First-principles data

[rev-vdW-DF2] α-cristobalite SiO2(101) surface with 4.9 single silanol groups per nm², band of the bend of OH bonded to Si (2 modes per cell) at the reacting site after the step O-H* + Si(nPr)Cl3 → O-Si(nPr)Cl2* + HCl, 1.6 nm² cell (remark: not checked against measurements; the product may have lower forms; less sure, as it couples to atoms that were held): IR band intensity per simulation cell (electric field along the surface normal) = 64 km/mol
[GGA-PBEsol] clean Si(111)-2×2 with adatoms, band of the symmetric Si-H stretch of SiH2 bonded to two Si (one mode per cell) at the reacting site after the step Si2H6(g) → Si2H5* + H* (at an adatom and the nearest rest atom (bare Si and bare Si)), 1.5 nm² cell (remark: not checked against measurements; the product may have lower forms; rough, from few k-points): IR intensity per cell summed over both in-plane directions = 68 km/mol
[GGA-PBEsol] β-phase Si3N4 (0001) surface with areal densities of 6.0 NH2/nm² and 6.0 NH/nm², band of the twist of NH2 bonded to Hf and Si (mixed with the wag of NH2 bonded to Hf and Si; 2 modes per cell) at the reacting site before the step N-HfCl3* + NH3 → N-HfCl2(NH2)* + HCl (earlier: HfCl4 binds at N-H and loses Cl as HCl), 1.5 nm² cell (remark: not checked against measurements; rough, from few k-points): IR intensity per cell summed over both in-plane directions = 220 km/mol